amorphous In-Ga-Zn oxide (In:Ga:Zn = 1:3:6), O atom (bonded to 1 In and 2 Zn; 2.76 Å from the defect) at an O vacancy holding one H (charge -1; as H on metal; the missing O was bonded to 1 In, 2 Ga and 1 Zn; nearest metals Ga at 1.7 Å, Ga at 1.7 Å, Zn at 1.9 Å, In at 2.6 Å and Ga at 3.2 Å) by LAK on r2SCAN geometries (remark: such values missed their lab check; a learned potential made the glass; metals trap two of the electrons, and in HSE06 such forms are almost never as stable as charge +1) => C_Q (e²qQ/h) of ¹⁷O 5.35 MHz
a-InGaZnO (In:Ga:Zn = 5:1:3), O atom (bonded to 2 In and 1 Ga; 2.73 Å from the defect) at interstitial H (charge -1; as H on metal; nearest metals Zn at 1.7 Å, In at 1.8 Å, Zn at 2.6 Å, Zn at 3.1 Å and Ga at 3.2 Å) by r²SCAN (remark: such values missed their lab check; a learned potential made the glass; usually not the lowest form at this charge) => C_Q (e²qQ/h) of ¹⁷O 4.73 MHz, asymmetry ηQ of the quadrupole coupling tensor 0.60
amorphous InGaZnO4 of low density (5.24 g/cm³), O atom (bonded to 2 In, 1 Ga and 1 Zn; 2.76 Å from the defect) at interstitial H (charge +1; as a hydroxyl; nearest metals In at 2.4 Å, In at 2.6 Å, Ga at 2.9 Å, Ga at 3.0 Å and Zn at 3.2 Å) by LAK on r2SCAN geometries (remark: such values missed their lab check; a learned potential made the glass) => C_Q (e²qQ/h) of ¹⁷O -3.63 MHz
a-InGaZnO (In:Ga:Zn = 5:1:6), O atom (bonded to 2 In and 2 Zn; 3.36 Å from the defect) at an O vacancy holding one H (charge -1; as H on metal; the missing O was bonded to 2 In and 2 Zn; nearest metals Zn at 2.0 Å, Zn at 2.1 Å, In at 2.1 Å, In at 2.3 Å and In at 3.7 Å) by LAK on r2SCAN geometries (remark: such values missed their lab check; a learned potential made the glass; metals trap two of the electrons, and in HSE06 such forms are almost never as stable as charge +1; includes a lasting rearrangement of the glass) => C_Q (e²qQ/h) of ¹⁷O 2.83 MHz
a-InGaZnO (In:Ga:Zn = 2:2:1), O atom (bonded to 1 In and 2 Ga at 1.79 to 2.20 Å), defect-free, quenched sample 1 by r²SCAN (remark: such values missed their lab check; a learned potential made the glass) => C_Q (e²qQ/h) of ¹⁷O 4.97 MHz, asymmetry ηQ of the quadrupole coupling tensor 0.49
a-InGaZnO (In:Ga:Zn = 3:1:1), O atom (bonded to 1 In, 1 Ga and 1 Zn; 2.92 Å from the defect) at an O vacancy holding one H (charge +1; as H on metal; the missing O was bonded to 1 In and 3 Zn; nearest metals Zn at 2.0 Å, Zn at 2.1 Å, Zn at 2.4 Å, In at 2.5 Å and In at 3.0 Å) by HSE06 on r2SCAN geometries (remark: such values missed their lab check; a learned potential made the glass) => C_Q (e²qQ/h) of ¹⁷O 4.88 MHz
a-InGaZnO (In:Ga:Zn = 10:1:1), O atom (bonded to 4 In; 2.86 Å from the defect) at interstitial H (charge -1; as a hydroxyl; nearest metals In at 2.4 Å, In at 2.5 Å, In at 2.6 Å, In at 2.9 Å and In at 3.1 Å) by HSE06 on r2SCAN geometries (remark: such values missed their lab check; a learned potential made the glass; it may ionize in a larger cell; metals trap two of the electrons, and in HSE06 such forms are almost never as stable as charge +1) => C_Q (e²qQ/h) of ¹⁷O 2.17 MHz
amorphous gallium zinc oxide with an atomic Ga:Zn ratio of 1:2, O atom (bonded to 1 Ga and 2 Zn; 3.13 Å from the defect) at interstitial H (charge -1; as H on metal; nearest metals Zn at 1.6 Å, Zn at 1.6 Å, Zn at 2.6 Å, Zn at 2.8 Å and Zn at 3.5 Å) by LAK on r2SCAN geometries (remark: such values missed their lab check; a learned potential made the glass; usually not the lowest form at this charge; includes a lasting rearrangement of the glass) => C_Q (e²qQ/h) of ¹⁷O 4.55 MHz